Calculated properties

Ga5P4Sb (space group Cm) / DFT-r2SCAN / ΔE_f -0.43 eV/atom
Ag8Ge (space group I4/mmm) / DFT-PBEsol / bulk modulus K 115 GPa
ZnW8N9 (space group Cc), intermediate pair / DFT-PBEsol (remark: doubtful: the average over energy may be far from the value at the Fermi level itself, and can even change the other way) / N(E) within ~0.4 eV of E_F 0.390 states/eV per atom
FrNa2Bi, thin film exposing the (010) face, thickness: approx. 8 Å, indexing: ordered cell / DFT-PBEsol / electron affinity 2.57 eV
SrMg2O3(100) surface (space group Immm), slab thickness = 6.7 Å / DFT-PBEsol / E_surf 1.33 J m-2
SrSiO3 (space group R-3m) / PBEsol+D3 / electron effective mass m* 0.43 m_e
BaIrIn2(001) surface (space group Cmcm), slab thickness = 16.1 Å / DFT-PBEsol / E_surf 0.89 J m-2
Na3B20 (space group P2/m), boron-site carbon (site 2 of 6), substitution level 1/40 / DFT-HSE06 / N(E) within ~0.4 eV of E_F 0.032 states/eV per atom
Sr2HfZrO6 (space group I4/m) / DFT-r2SCAN / electron effective mass m* 0.66 m_e
ordered Mn5Ge1.5Si1.5 (space group P-62m) / PBEsol+DMFT / largest long-lived d-shell local moment in the paramagnetic state 3.007 Bohr magnetons / maximum equal-time d-shell moment 3.289 Bohr magnetons
MnFe2Ni2 (space group P4/mmm) / DFT-PBEsol (remark: doubtful: it relaxed to a cell whose proportions differ from the given one's by over 8%) / C13 153.1 GPa / C33 345.9 GPa / C44 160.5 GPa / largest local spin magnetic moment μ_spin 2.503 Bohr magnetons / ν (Hill average) 0.260 / longitudinal sound velocity v_l (polycrystalline) 6.385 km s⁻¹
ZrNi3Ge2Si2 (space group Pm), neutral silicon-on-germanium antisite defect (6-fold site), supercell of 32 atoms / v2-sregTM / N(E) within ~0.4 eV of E_F 0.421 states/eV per atom
ZrTi2VN4 (space group R-3m), C substituting for N (next to 3 Ti and 3 Zr), 1 in 16 / DFT-r2SCAN / ΔE_sub 1.55 eV
Ti3Ta2Al2C3 (space group R3m), aluminum-site tin (next to 6 Al, 3 Ta and 3 Ti), substitution level 1/8 / DFT-HSE06 / ΔE_sub 0.28 eV
Mo4Rh8Co3Ni (space group Cm) / DFT-r2SCAN / volume 13.4 Å³/atom
Mn3Fe6Co4Ni2 (space group P-1) / DFT-PBEsol (remark: doubtful) / ΔE_f 0.03 eV/atom